DFT results

crystal & symmetry & theory & remark & result \\
\hline
orthorhombic AgIrF$_7$ & Pnma & r²SCAN shifted to the HSE06 gap & - & n$_a$(589 nm) 6.03; refractive index along the b axis at 589 nm 1.70; n (E ∥ c, λ = 589 nm) 1.17 \\
Ra2MnPaO6 & I4/mmm & r²SCAN+U & - & ⟨μ$_{spin}$(Mn)⟩ including induced moments 4 μB \\
cubic CaScRh$_4$ & F-43m & r2SCAN & metallic, and in good metals electrons carry most of the heat & B/G 2.56; longitudinal elastic wave velocity (v$_l$) 5.49 km s⁻¹; transverse wave speed c$_T$ 2.78 km s⁻¹; average sound speed v$_{avg}$ 3.12 km s⁻¹; Θ$_D$ 363 K; κ$_{min}$ 0.94 W m-1 K-1 \\
tetragonal Ti$_8$Sb & I4/mmm & r2SCAN & - & zz component of the Sb electric-field-gradient tensor in its principal axis system -5.54 ×10²¹ V/m²; asymmetry parameter η of the Sb EFG tensor 0.00; size of the Sb NMR quadrupolar coupling C$_Q$ 72.8 MHz; highest-frequency Sb NQR line 21.8 MHz \\